compound & case & theory & result \\
\hline
TS2 structure on the Mo–O cleavage pathway of MoO$_2$(OH)-OMoO$_2$OH (a molecular model of MoO$_3$) reacting with HF in water & 3 further explicit waters, etchant at 1 mol/L, a path on which the metal first binds the new group; at this point: Mo-O breaks and H transfer & ωB97M-V/SMD//B3LYP-D4 & Mo(central)–O(leaving) Wiberg index 0.11; partial charge on the central Mo from IAO population analysis 1.95 e; partial charge on the leaving oxygen from intrinsic atomic orbital analysis -0.63 e \\
the first transition state in the aqueous cleavage of the Mo-O bond of MoO2(OH)-OMoO2OH (a cluster model of MoO3) by NH3 & 3 further explicit waters, etchant at 1 mol/L, a path on which the metal first binds the new group; at this point: Mo-N forms and H transfer & ωB97M-V/SMD//B3LYP-D4 & Mo(central)–O(leaving) Wiberg index 0.95 \\